Computed values

[r²SCAN] Al2AsSb (R3m), +2% uniaxial strain along [0001]: lattice constant a = 4.176 Å, lattice constant c = 21.01 Å, density = 3.936 g/cm³, mean distance to the nearest neighbour = 2.534 Å, shortest distance from Sb to its first shell of neighbours = 2.622 Å, longest distance from Sb to its first shell of neighbours = 2.700 Å
[HSE06] LiNbO3 (P4mm): lattice constant a = 3.884 Å, lattice constant c = 4.118 Å, density = 3.952 g/cm³, mean distance to the nearest neighbour = 1.910 Å [lab value: LiNbO3 (R3c): density 4.63 g/cm³ (single crystal)]
[r²SCAN] RbTlS5 (Cm): lattice constant a = 10.58 Å, lattice constant b = 9.031 Å, lattice constant c = 4.503 Å, density = 3.647 g/cm³, mean distance to the nearest neighbour = 2.374 Å, β of the conventional cell = 107.7 °
[r²SCAN] SiS2 (P3221), at 4.5 GPa: lattice constant a = 5.538 Å, lattice constant c = 6.667 Å, density = 2.594 g/cm³, mean distance to the nearest neighbour = 2.122 Å, shortest distance from S to its first shell of neighbours = 2.122 Å, longest distance from S to its first shell of neighbours = 2.124 Å [lab value: SiS2 (Ibam) at ambient pressure: density 2020 kg/m³ (298 K)]
[PBEsol] ZrTiCuIn (P4mm): lattice constant a = 3.014 Å, lattice constant c = 7.706 Å, density = 7.532 g/cm³, mean distance to the nearest neighbour = 2.763 Å
[r²SCAN] ScZr3Sn2 (P-4m2): lattice constant a = 4.185 Å, lattice constant c = 7.907 Å, density = 6.667 g/cm³, mean distance to the nearest neighbour = 2.958 Å
[r²SCAN] CaCoOS (Cmc21): lattice constant a = 3.740 Å, lattice constant b = 6.492 Å, lattice constant c = 10.95 Å, density = 3.673 g/cm³, mean distance to the nearest neighbour = 2.072 Å
[r²SCAN] BaO4 (C2/c): lattice constant a = 4.944 Å, lattice constant b = 8.432 Å, lattice constant c = 6.744 Å, density = 4.762 g/cm³, mean distance to the nearest neighbour = 1.606 Å, β of the conventional cell = 92.71 °